Computed values

- Cu4Gd4Cs2S9 [#12]: DFT-HSE06 calculated energy gap 1.7 eV
- cesium hexachloroniobate(V) [#15]: r²SCAN+rVV10 volume per atom 28 Å^3/atom
- TiGeO4 [#109]: DFT-r2SCAN density 5.17 g cm⁻³, E_compound − E_competing phases 50 meV per atom, crystal binding energy relative to isolated atoms 5.84 eV per atom
- SnPbS2 [#26]: r²SCAN+rVV10 maximum directional lattice thermal conductivity at 300 K from the Boltzmann transport equation with r2SCAN 2.28 W/m-K